According to HSE06 on r2SCAN geometries, an In atom (bonded to 6 O; 3.42 Å from the defect) at interstitial H (charge -1; as H on metal; nearest metals Zn at 1.7 Å, Ga at 1.7 Å, Ga at 3.1 Å, In at 3.4 Å and In at 3.4 Å) in amorphous form of InGaZnO4 (remark: such values missed their lab check, which had only other elements; a learned potential made the glass; usually not the lowest form at this charge; includes a lasting rearrangement of the glass; the sign means little, as η is near 1) has a ¹¹⁵In nuclear quadrupole coupling constant (C_Q) of -331 MHz.

At the r2SCAN meta-GGA level, an In atom (bonded to 4 O; 1.78 Å from the defect) at an O vacancy (charge +2; the missing O was bonded to 4 In; nearest metals In at 1.8 Å, In at 2.2 Å, In at 2.2 Å, In at 2.8 Å and In at 3.6 Å) in amorphous mixed oxide of indium, gallium and zinc in the atomic proportions 5:1:6 (remark: such values missed their lab check, which had only other elements; a learned potential made the glass; includes a lasting rearrangement of the glass) shows a ¹¹⁵In nuclear quadrupole coupling constant (C_Q) of -282 MHz and an asymmetry ηQ of the quadrupole coupling tensor of 0.76.